Simulation summary

With rev-vdW-DF2, we obtain for SiH2N(C(CH3)(NCH3))(CH3) adsorbed on the Ru(0001) surface (remark: some starts fell apart, so it may be short-lived) a net adsorbate charge (Bader partitioning of the electron density) of -0.19 e, a work function change upon adsorption at one adsorbate per 1.02 nm² of -1.27 eV and a maximum harmonic vibrational wavenumber of the adsorbate of 3039 cm^-1. With rev-vdW-DF2, we obtain for CHOH adsorbed on Mo(110) precovered with 8.9 Cl per nm² (1.12 nm² cell) a net adsorbate charge (Bader partitioning of the electron density) of -0.64 e, a change in surface work function after adsorption of -0.04 eV and a maximum harmonic vibrational wavenumber of the adsorbate of 3525 cm^-1. Calculations on Rh(C2H4)2Cp adsorbed on Rh(111) precovered with 3.8 NH per nm² (1.57 nm² cell) with rev-vdW-DF2 yield a net adsorbate charge (Bader partitioning of the electron density) of -0.05 e, a change in surface work function after adsorption of -0.38 eV and a maximum harmonic vibrational wavenumber of the adsorbate of 3106 cm^-1. With r2SCAN+rVV10, we obtain for HfCp2Me2 adsorbed on dried amorphous SiO2, with strained, exposed Si and 1.4 free OH per nm² (not dissociated, surface concentration 0.69E14 cm-2) (remark: one small patch, and a learned potential made the glass; the surface is metastable, as it has a lower form; at best metastable, as a reacted form is lower in r2SCAN+rVV10) a Bader net charge on the adsorbed molecule or its fragments of 0.14 e and a vacuum level shift upon adsorption of -1.75 eV. With rev-vdW-DF2, we obtain for Mo(PF3) adsorbed on the Si-terminated (10-11) surface of hexagonal MoSi2 a net adsorbate charge (Bader partitioning of the electron density) of 0.07 e, a work function change upon adsorption at one adsorbate per 1.07 nm² of 0.05 eV and a maximum harmonic vibrational wavenumber of the adsorbate of 812 cm^-1. With rev-vdW-DF2, we obtain for CHCHCCHO adsorbed on Ir(111) a net adsorbate charge (Bader partitioning of the electron density) of -0.71 e, a work function change upon adsorption at one adsorbate per 1.03 nm² of -0.63 eV and a maximum harmonic vibrational wavenumber of the adsorbate of 3011 cm^-1.